Within r2SCAN+rVV10, an inhibitor layer of aniline (bound by aniline + F* → C6H6N* + HF) on fluorine-functionalized amorphous SiO$_2$ at a coverage of 4.1 F/nm² (1.45 nm² periodic slab, molecular surface concentration 0.7 nm⁻²) (remark: one patch of a glass that a learned potential made; the slab has a lower form; this layer may not form) is found to have a van der Waals surface coverage of 0.16, a diameter of the largest gap in the layer of 10.3 Å and a ⟨z$_{top}$⟩ of the adsorbed molecules relative to the surface of 3.9 Å.
The band of the Ge-H stretch of GeH bonded to three Ge (one mode per cell) at the reacting site after the step Ge-H* + HfCl4 → Ge-HfCl3* + HCl on Ge(100)-(2×1), with one H on each dimer atom (1.3 nm² cell) was studied in r2SCAN+rVV10 (remark: the product may have lower forms), where its harmonic vibrational wavenumber ν̃ equals 2040 cm-1, its anharmonic vibrational frequency in the Morse approximation equals 1959 cm-1 and its harmonic wavenumber ν̃ of the deuterated analogue (D instead of H) equals 1453 cm-1.